Computed values

Task: estimate the GGA-PBEsol result for MnTe (space group Cmcm) (-3% uniaxial strain along [010]).
Answer: longest Mn–X distance (X = first-shell neighbor) 2.937 Å and average strain perpendicular to the loading direction 1.539 %

Task: estimate the GGA-PBE result for orthorhombic MnCoSi (space group Pnma).
Answer: longest Mn–X distance (X = first-shell neighbor) 2.755 Å

Task: estimate the GGA-PBE result for Ta₂VMn (space group P2/m) (-2% biaxial strain in the (001) plane).
Answer: longest Mn–X distance (X = first-shell neighbor) 3.206 Å and strain along the (001) plane normal 2.491 %

Q: What does GGA-PBE give for MnFePtNi (space group Pmmm) (+0.8% uniaxial strain along [100])?
A: The longest Mn–X distance (X = first-shell neighbor) is 2.667 Å and the average strain perpendicular to the loading direction is -0.369 %.

Task: estimate the GGA-PBEsol result for MnFeAlAs (space group P2₁) (-1% uniaxial strain along [100]).
Answer: longest Mn–X distance (X = first-shell neighbor) 3.021 Å and average strain perpendicular to the loading direction 0.258 %

Task: estimate the GGA-PBEsol result for MnFe2 (space group Fmmm).
Answer: longest Mn–X distance (X = first-shell neighbor) 2.411 Å

Task: estimate the GGA-PBE result for Rb₂MnSe₂ (space group Ibam) (-1.2% biaxial strain in the (100) plane).
Answer: longest Mn–X distance (X = first-shell neighbor) 2.571 Å and strain along the (100) plane normal 1.289 %